Simulation summary

- non-crystalline InGaZnO4, Zn atom (bonded to 4 O; 3.46 Å from the defect) at an O vacancy (charge +2; the missing O was bonded to 2 Ga and 1 Zn; nearest metals Ga at 2.3 Å, Zn at 2.4 Å, Ga at 2.4 Å, Ga at 3.1 Å and In at 3.5 Å): LAK on r2SCAN geometries (remark: such values missed their lab check; a learned potential made the glass) C_Q (e²qQ/h) of ⁶⁷Zn 20.4 MHz
- amorphous In-Ga-Zn-O (In:Ga:Zn = 4:2:3), Zn atom (bonded to 4 O; 2.99 Å from the defect) at interstitial H (charge -1; as H on metal; nearest metals Ga at 1.6 Å, Zn at 2.0 Å, In at 2.7 Å, Zn at 3.0 Å and Zn at 3.3 Å): HSE06 on r2SCAN geometries (remark: such values missed their lab check; a learned potential made the glass; usually not the lowest form at this charge) C_Q (e²qQ/h) of ⁶⁷Zn -23.7 MHz
- amorphous In-Ga-Zn-O (In:Ga:Zn = 2:1:2), Zn atom (bonded to 4 O; 3.47 Å from the defect) at an O vacancy holding two H (charge +2; as one H on metal and a hydroxyl; the missing O was bonded to 2 In and 2 Zn; nearest metals In at 2.2 Å, In at 2.6 Å, Zn at 2.7 Å, Zn at 3.0 Å and In at 3.8 Å): r2SCAN meta-GGA (remark: such values missed their lab check; a learned potential made the glass; the structure isn't a minimum in HSE06; the sign means little, as η is near 1) C_Q (e²qQ/h) of ⁶⁷Zn -26.9 MHz, η (EFG) 0.91
- amorphous GaZnO_x (Ga/Zn = 1/5), Zn atom (bonded to 5 O at 1.97 to 2.38 Å), sample 2, generated by quenching, no defect introduced: r2SCAN with semicore states (remark: such values missed their lab check; a learned potential made the glass) C_Q (e²qQ/h) of ⁶⁷Zn -14.4 MHz
- amorphous In-Ga-Zn oxide (In:Ga:Zn = 1:3:2), Zn atom (bonded to 5 O and 1 H; to 6 O without the defect; 2.04 Å from the defect) at an O vacancy holding two H (charge 0; as two H on metals; the missing O was bonded to 1 Ga and 3 Zn; nearest metals Ga at 1.8 Å, Zn at 2.0 Å, Zn at 2.2 Å, Zn at 2.2 Å and Ga at 3.0 Å): HSE06 on r2SCAN geometries (remark: such values missed their lab check; a learned potential made the glass) C_Q (e²qQ/h) of ⁶⁷Zn 11.8 MHz
- amorphous In-Ga-Zn oxide (In:Ga:Zn = 2:1:1), Zn atom (bonded to 4 O at 1.89 to 2.07 Å) (the higher in coupling of 2 such), defect-free, quenched sample 7: LAK on r2SCAN geometries (remark: such values missed their lab check; a learned potential made the glass) C_Q (e²qQ/h) of ⁶⁷Zn 27.6 MHz
- amorphous In-Ga-Zn-O (In:Ga:Zn = 3:1:1), Zn atom (bonded to 4 O at 1.99 to 2.06 Å), sample 2, generated by quenching, no defect introduced: r2SCAN with semicore states (remark: such values missed their lab check; a learned potential made the glass) C_Q (e²qQ/h) of ⁶⁷Zn 22.8 MHz
- amorphous In-Ga-Zn-O (In:Ga:Zn = 1:3:6), Zn atom (bonded to 4 O; 3.80 Å from the defect) at interstitial H (charge +1; as a hydroxyl; nearest metals Zn at 2.2 Å, Zn at 2.4 Å, Zn at 2.4 Å, Ga at 2.6 Å and Zn at 2.8 Å): HSE06 on r2SCAN geometries (remark: such values missed their lab check; a learned potential made the glass; includes a lasting rearrangement of the glass; the sign means little, as η is near 1) C_Q (e²qQ/h) of ⁶⁷Zn 14.7 MHz
- amorphous In-Ga-Zn oxide (In:Ga:Zn = 3:1:2), Zn atom (bonded to 4 O; 2.90 Å from the defect) at an O vacancy holding one H (charge +1; as H on metal; the missing O was bonded to 2 In, 1 Ga and 1 Zn; nearest metals In at 2.0 Å, In at 2.2 Å, Ga at 2.3 Å, Zn at 2.9 Å and Ga at 3.3 Å): LAK on r2SCAN geometries (remark: such values missed their lab check; a learned potential made the glass) C_Q (e²qQ/h) of ⁶⁷Zn -31.1 MHz
- amorphous InZnO_x (In/Zn = 1/3), Zn atom (bonded to 4 O at 2.01 to 2.18 Å), sample 3, generated by quenching, no defect introduced: LAK on r2SCAN geometries (remark: such values missed their lab check; a learned potential made the glass) C_Q (e²qQ/h) of ⁶⁷Zn 50.0 MHz
- amorphous In-Ga-Zn-O (In:Ga:Zn = 2:2:1), Zn atom (bonded to 4 O at 1.99 to 2.05 Å), sample 7, generated by quenching, no defect introduced: r2SCAN with semicore states (remark: such values missed their lab check; a learned potential made the glass) C_Q (e²qQ/h) of ⁶⁷Zn 12.9 MHz
- amorphous In-Ga-Zn-O (In:Ga:Zn = 1:1:4), Zn atom (bonded to 4 O; 3.84 Å from the defect) at interstitial H (charge -1; as a hydroxyl; nearest metals Zn at 2.4 Å, Zn at 2.5 Å, Ga at 2.5 Å, Ga at 2.8 Å and In at 3.2 Å): HSE06 on r2SCAN geometries (remark: such values missed their lab check; a learned potential made the glass; it may ionize in a larger cell; metals trap two of the electrons, and in HSE06 such forms are almost never as stable as charge +1; includes a lasting rearrangement of the glass) C_Q (e²qQ/h) of ⁶⁷Zn 40.3 MHz